| Compound | Space group | Case | Functional | Remark | Result |
|---|---|---|---|---|---|
| amorphous In-Ga-Zn oxide (In:Ga:Zn = 2:1:2) | - | O atom (bonded to 2 In and 2 Zn; 3.37 Å from the defect) at an O vacancy holding one H (charge +1; as H on metal; the missing O was bonded to 1 Ga and 3 Zn; nearest metals Zn at 2.0 Å, Zn at 2.2 Å, Ga at 2.3 Å, Zn at 2.7 Å and Zn at 3.3 Å) | HSE06 on r²SCAN geometries | such values missed their lab check; a learned potential made the glass | ¹⁷O C_Q -1.24 MHz |
| diamond cubic Si | - | Au(Si)–Si(i) center, net magnetization 0 μB (q = +1), 1 μB (q = 0) | HSE | it has rearranged away from the named sites; one charge is never the lowest (negative U); one vibration describes it poorly; from an extrapolated curve; such values missed their lab check | Huang–Rhys factor for lattice relaxation after the charge-state change +1 → 0, evaluated in charge state 0 23 |
| a free-standing (101) film of 8 cation layers cut from polar orthorhombic (Pca21) HfO2 | - | polar axis c, at -1.5% biaxial strain, bare | r²SCAN+rVV10 | not checked against measurements; it may have no barrier to the lower form; only metastable; the k-mesh can miss a band edge | ionization potential E_vac − E_VBM at the positively polarized surface 3.94 eV; ionisation energy I of the surface with negative bound charge 6.81 eV; electron affinity of the positive polar surface 1.64 eV; χ (P⁻ surface) 4.51 eV; calculated band gap (counting any surface states) 2.30 eV |
| saddle-point configuration for an inward F hop at the Al-terminated Al3Ti(110) surface | - | 5.7 at./nm² of adsorbed F (4 per simulation cell), path linking the weakest-bound atom's most stable surface and subsurface (to 2.15 Å depth) sites, others as surface spectators | rev-vdW-DF2 | - | perpendicular height of fluorine measured from the outermost atoms of the clean surface -3.79 Å; shortest F–Al distance 1.82 Å; distance d_F–F to the nearest neighbouring F of the overlayer 6.54 Å; F Bader charge -1.07 e |
| O interstitial defect in a low-density amorphous InGaZnO4 network (4.75 g cm⁻³) | - | - | HSE06 (relaxed in HSE06) | a learned potential made the glass; not checked against measurements; it may sooner change its charge at most sites; a lower hop is often missed | standard deviation over sites of the lowest single-hop barrier (charge 0, the O-O bond passes to another pair of O) 0.16 eV |
| (001)-oriented CuCl2 surface | - | reaction Cu* + 2 Cl* + NH3(g) → Cu vacancy + CuCl(NH2)(g) + HCl(g) at a top Cu atom (originally bonded to 4 Cl), lateral cell area of 1.67 nm² | r²SCAN+rVV10 | this method missed its lab check on which materials etch; a lower magnetic state may exist | ΔE_rxn per atom removed (overall reaction) 4.05 eV |
| the aqueous cleavage of the Hf-O bond of HfF3-OSi(OH)3 (a cluster model of a silicate of Hf) by HCl | - | 3 further explicit waters, etchant at 1 mol/L, its parts already together, a path on which the metal first binds the new group | PBE0-D3(BJ)/SMD//B3LYP-D4 | this method missed its lab check; includes the metal's uptake of water; the metal may hold too few waters; forms with a further bridge, which can be much lower, were left out | complexation free energy at 25 °C (reactant complex minus separated reactants) -66.9 kJ mol⁻¹; Gibbs free energy of the first transition state (Hf-Cl bond formation) relative to the separated reactants at 25 °C -22.2 kJ mol⁻¹; free-energy difference at 25 °C (first intermediate, with the bond intact and a non-water entering group attached to the metal, minus separated reactants) -54.3 kJ mol⁻¹; free energy of intermediate 2, with the bond unbroken and a new non-aqua ligand on the metal centre, relative to the isolated reactants at 25 °C -56.7 kJ mol⁻¹; relative Gibbs energy of TS3 (Hf-O scission, 25 °C, separated reactants = 0) -32.4 kJ mol⁻¹ |
| ordered Hf0.5Zr0.5O2 | Pc | N(O)–W(Hf) center, polar orthorhombic phase, alternating Hf/Zr (001) layers, charge state +3, O site coordinated by 2 Hf (2.04–2.13 Å) and 1 Zr (2.17 Å) | r²SCAN | such values missed their lab check | initial-state O 1s BE shift vs. pristine bulk (one atom at 3.1 Å from the defect center, lower-valued of 2 distinct environments there) 0.31 eV; initial-state chemical shift of the oxygen 1s binding energy, referenced to the perfect lattice, for the atom with the higher value of 2 distinct kinds lying 3.1 Å from the centre of the defect 0.55 eV; O 1s EB(defective) − EB(pristine) in the initial-state picture for an atom 3.5 Å from the defect centre 0.47 eV; O 1s EB(defective) − EB(pristine) in the initial-state picture for an atom 3.7 Å from the defect centre 0.44 eV; O 1s EB(defective) − EB(pristine) in the initial-state picture for an atom 3.8 Å from the defect centre 0.59 eV |
| Ga-Zn-O in the amorphous phase (Ga:Zn at. ratio 5:1) | - | Zn atom (bonded to 5 O; to 6 O without the defect; 3.14 Å from the defect) at interstitial H (charge -1; as a hydroxyl; nearest metals Ga at 2.3 Å, Ga at 2.4 Å, Ga at 2.6 Å, Ga at 2.7 Å and Zn at 3.1 Å) | LAK on r²SCAN geometries | such values missed their lab check; a learned potential made the glass; metals trap two of the electrons | ⁶⁷Zn quadrupole coupling C_Q (eQV_zz/h) -13.5 MHz |
| pristine Ta(110) | - | surface Ta atom (bonded to 10 Ta, and to Cl of the adsorbate; 0.1 Å above the adsorbate-free surface's top heavy atom; one of 5 alike) beside reacted TaCl5 (split into Cl3Ta (on Ta) and 2 × Cl (on Ta)), θ = 0.81 nm⁻² | PBEsol ΔSCF on r²SCAN+rVV10 geometries | its lab check passed, but had no case like this; other products may be lower | Ta 4f7/2 BE (vs. EF, one-point calibration to experiment) 22.06 eV; XPS chemical shift of Ta 4f7/2 from the substrate component 0.49 eV |
| α-cristobalite SiO2(101) with 4.9 single silanols per nm² | - | reaction Zr-O-H* + InMe3 → Zr-O-InMe2* + CH4 (next cycle's ligand exchange; following O-H* + ZrCl4 → O-ZrCl3* + HCl and then O-ZrCl3* + H2O → O-ZrCl2(OH)* + HCl and then O-ZrCl2(OH)* + H2O → O-ZrCl(OH)2* + HCl and then O-ZrCl(OH)2* + H2O → O-Zr(OH)3* + HCl; the grafted Zr is bonded to one O and one OH of the surface), 1.63 nm² cell | RPBE//r²SCAN+rVV10 | not checked against measurements; other bonds change too | reaction energy from separated reactants to separated products -1.07 eV; energy of reaction with all products still adsorbed, relative to the isolated reactants -0.98 eV; E_des of the gas-phase product -0.09 eV |
| 4H-SiC | P6_3mc | B(C)–Sc(Si) center, 4H polytype, charge -1, spin 1/2, on the hexagonal site of C and the quasi-cubic site of Si, about Cs symmetry, nucleus: Sc with 3 C at 2.11 to 2.15 Å and 1 B at 2.15 Å, part of the defect, 2.15 Å from the atom with the most spin | HSE | transition-metal guests' couplings missed their lab check; the orbital term is left out, and may be large | isotropic ⁴⁵Sc hyperfine coupling constant A_iso 231 MHz; ⁴⁵Sc dipolar hyperfine coupling constant T (A∥ = a_iso + 2T) 33.0 MHz |
| the gas-phase protolysis W(NH2)3Cl3 + NH3 → W(NH2)4Cl2 + HCl | - | - | ωB97X-D3(BJ) | - | r(W–Cl) of the reacting bond in the first reactant 2.35 Å; Mayer bond index for the W-Cl bond that reacts in the first reactant 0.97; net charge on the W atom in reactant 1 by Hirshfeld partitioning 0.64 e; H–N interatomic distance for the bond undergoing reaction in the second reactant 1.01 Å; Mayer's bond order for the reacting hydrogen-nitrogen bond in the second-listed reactant 1.00 |
| cubic AlSb | - | Pd(Al), Δμi = 0 for all elements, relative to the elemental phases | HSE | a hybrid suits this metal reservoir poorly; not checked against measurements | formation energy with the Fermi level at midgap 1.35 eV; most stable charge state with the Fermi level at midgap -1 e; formation energy at the VBM for charge state +1 1.42 eV; formation energy at the VBM for charge state 0 1.63 eV; formation energy at the VBM for charge state -1 2.23 eV; formation energy at the VBM for charge state -2 3.32 eV |
| HCOOH adsorbed on Rh(111) with a precoverage of 3.0 CH2CHCH2 nm⁻² | - | simulation cell of 1.01 nm² in the surface plane | RPBE//rev-vdW-DF2 | the same calculation in rev-vdW-DF2 missed its lab check on clean surfaces; an adsorbed state may be short-lived | weakening of adsorption relative to the clean surface (positive if weaker) 0.45 eV |
| the reaction Pt(CH2CHCH2)2* → Pt(CH2CHCH2)* + CH2CHCH2* on Si-terminated PtSi(011) (axes b < a < c) precovered with 3.8 N(CH3)2 per nm² | - | 1.58 nm² cell | harmonic transition-state theory on optB88-vdW//rev-vdW-DF2 | the same calculation in rev-vdW-DF2 missed its lab check on clean surfaces' barriers; may be too fast, as any rise to the separated fragments isn't counted | 200 °C forward rate constant, log10(k/s⁻¹) 9.8; 300 °C forward rate constant, log10(k/s⁻¹) 10.3; 400 °C forward rate constant, log10(k/s⁻¹) 10.7; common logarithm of the reaction probability per surface collision from the gas phase at 300 °C, layer blocking not included 0.0 |